## Σ = 13 (320) symmetrical tilt boundary about [001] in b.c.c. tungsten
DFT (r2SCAN) results
remark: not checked against measurements
work of separation of the interface: 5.23 J/m²